Calculated properties

| Compound | Functional | Remark | Mo-H distance in the transition state (breaking bond) [Å] | Magnitude of the transition state's imaginary frequency (rigid slab) [cm-1] | Net Bader charge on the adsorbate in the transition state [e] | Zero-point correction to the forward barrier [eV] |
|---|---|---|---|---|---|---|
| reaction MoH2(EtCp)2* → MoH(EtCp)2* + H* on Mo(110) | rev-vdW-DF2 | it probably has a faster way to split | 2.29 | 508 | -1.59 | -0.07 |